HSE06+D3(BJ) gives near-interface V_O, amorphous SiO2 on 1L MoS2 (2-coordinated site (all Si) in amorphous SiO2, 6.1 Å away from interface 1) (remark: one site in one model; this method missed its lab check) an isotropic Si-29 hyperfine coupling of the atom with the most spin (charge state +1) of -1190.6 MHz.
HSE06 gives a V_N–F pair near the Si3N4/GaN heterointerface on the polar faces (5.1 Å deep in a-Si3N4 on Ga-face GaN (0001), interface 1) (remark: one site in one model; this method missed its lab check) an isotropic Si-29 hyperfine coupling of the atom with the most spin (charge state +1) of -1116.6 MHz.
HSE06 gives In on Si's site near the interface of pseudomorphic Si0.75Ge0.25 on Si(001) (2.0 Å into the Si from interface 1, Si coordination 4) (remark: one site in one model; this method missed its lab check) an isotropic Si-29 hyperfine coupling of the atom with the most spin (charge state 0) of -18.0 MHz.